Q: What does PET-OMat-S (machine-learned potential) give for a neutral ruthenium-on-scandium antisite defect (Ru_Sc) in ScTaRuIr (F-43m, No. 216) (32-atom cell, from the pure elements)?
A: The energy of formation is 1.69 eV.

Task: estimate the GGA-PBEsol result for Ir2Rh3Pt2 (C2/m).
Answer: vt (polycrystal) 3.030 km/s and Debye characteristic temperature from elastic data 416.1 K

Q: What does r²SCAN+D3(BJ) give for a 2D sheet of Zr2NbTe6 (C2/m, No. 12) (1 layer)?
A: The cleavage energy Ecl is 0.37 J/m^2.

Q: What does GGA-PBEsol give for a neutral chlorine vacancy (V_Cl) in cubic perovskite rubidium magnesium chloride (40-atom cell, from the pure elements)?
A: The energy of formation is 4.37 eV.

Q: What does r²SCAN give for Be2CuGaSe4 (I-42m, No. 121)?
A: The elastic stiffness coefficient c44 is 54.39 GPa, the Hill-averaged Poisson ratio is 0.269, the polycrystalline P-wave velocity is 5.151 km/s, the vt (polycrystal) is 2.897 km/s and the Debye characteristic temperature from elastic data is 356.4 K.

Task: estimate the r²SCAN+SOC result for ZrTaV2Ge2 (P4mm).
Answer: DOS within ~0.4 eV of EF 0.440 states/eV per atom

Q: What does r²SCAN+rVV10 give for a sheet of Sn2PtSe6 (C2/m) (1 layer)?
A: The average nearest-neighbour interatomic distance is 2.592 Å, the thickness excluding van der Waals radii is 3.210 Å, the unit cell dimension a is 3.776 Å and the b-axis length is 19.50 Å.

Q: What does r²SCAN give for the (100) surface of Hf3Al2 (P42/mnm) (3.7 Å film)?
A: The average nearest-neighbour interatomic distance is 2.823 Å, the distance between the top and bottom atomic planes of the slab is 2.527 Å and the shortest interatomic distance is 2.763 Å.

Q: What does EV93 give for tellurium substituting for iodine (Te_I) (site 1 of 2) in NaTl2BiI6 (R3, No. 146) (1 in 18)?
A: The cell spin magnetic moment is 1.002 μB and the largest local magnetic moment (spin contribution) is 0.344 μB.

Task: estimate the r²SCAN result for a neutral Al-on-Sn antisite in Pt9AlSn2 (P4/mmm) (24-atom cell, from the pure elements).
Answer: energy of formation -1.15 eV

Task: estimate the r²SCAN result for K2FeRuO6 (R-3m, No. 166).
Answer: enthalpy of formation -1.39 eV per atom

Q: What does vdW-DF2 give for a (100)-oriented surface of MnCu4S5 (I-4, No. 82) (12.1 Å film)?
A: The DOS within ~0.2 eV of EF is 0.435 states/eV per atom, the spin polarization ratio near the Fermi energy is 41.78 % and the largest local magnetic moment (spin contribution) is 2.034 μB.

Q: What does GGA-PBEsol give for bromine substituting for oxygen (Br_O) (next to 2 Si) in Bi2Si3O9 (P63/m, No. 176) (1 in 18)?
A: The unit cell dimension a is 6.995 Å, the lattice parameter c is 9.652 Å, the average bond length at the dopant site (2 nearest neighbors) is 2.345 Å and the relative change in volume per atom is 7.621 %.

Q: What does SOGGA give for S substituting for P in Ta3AsP2 (P-6m2) (1 in 8)?
A: The ΔE_sub is -0.20 eV.

Q: What does MACE-MPA-0 (machine-learned potential) give for a neutral oxygen vacancy (V_O) in Sc2ZrO (Cmmm, No. 65) (36-atom cell, from the pure elements)?
A: The energy of formation is 6.42 eV.

Q: What does WC give for the (100) surface of BaAg2Al2 (P4/nmm) (6.9 Å film) (remark: doubtful: it includes the strain energy of another functional's geometry)?
A: The specific surface energy is 0.91 J/m^2.